{"compound": "thermal ALD of NiSi on Ni/Si-terminated NiSi(010) (axes b < a < c) from Ni(acac)2, then SiH4", "system": "doses: 10 Pa for 2 s then 100 Pa for 10 s, with 5 s purges, acac: acetylacetonate", "method": "a mean-field microkinetic model on RPBE//rev-vdW-DF2 (worse than guessing on published processes)", "remark": "this model missed its lab check; may include a sideways shift of the top layer, which this method favours; the precursor already loosens a ligand as it lands; the model has no sink for the precursor's carbon, so any that stays limits growth; saturation is unsure, as dense layers rebuild the surface; no growth of NiSi, with solid SiO2 favoured; that may be false, as this functional puts deposition too far uphill", "net Ni growth per cycle at 100 °C [atoms/nm²]": 0.00, "net Si growth per cycle at 100 °C [atoms/nm²]": 0.0058, "net Ni growth per cycle at 200 °C [atoms/nm²]": 0.00, "net Si growth per cycle at 200 °C [atoms/nm²]": 0.00, "net Ni growth per cycle at 300 °C [atoms/nm²]": 0.00, "net Si growth per cycle at 300 °C [atoms/nm²]": 0.00}
{"compound": "thermal ALD of Ni on Ni(111) from Ni(CO)4, then N2O", "system": "doses: 10 Pa for 2 s then 100 Pa for 10 s, with 5 s purges", "method": "a mean-field microkinetic model on optB88-vdW//rev-vdW-DF2 (worse than guessing on published processes)", "remark": "this model missed its lab check; the model has no sink for the precursor's carbon, so any that stays limits growth; unlimited, CVD-like growth from an endless supply of gas", "net Ni growth per cycle at 100 °C [atoms/nm²]": 11}
{"compound": "Ni(PF₃)₄/purge/SiH₃CH₃/purge thermal ALD cycle for Ni₂Si on δ-Ni₂Si(100) (Ni-terminated, axes ordered b < a < c)", "system": "doses: 10 Pa for 2 s then 100 Pa for 10 s, with 5 s purges", "method": "a mean-field microkinetic model on optB88-vdW//rev-vdW-DF2 (worse than guessing on published processes)", "remark": "this model missed its lab check; growth from the precursor alone may be false; saturation is unsure, as dense layers rebuild the surface; no growth of Ni2Si, with solid C favoured; that may be false, as this functional puts deposition too far uphill", "net Ni growth per cycle at 400 °C [atoms/nm²]": 0.034, "net Si growth per cycle at 400 °C [atoms/nm²]": 0.067}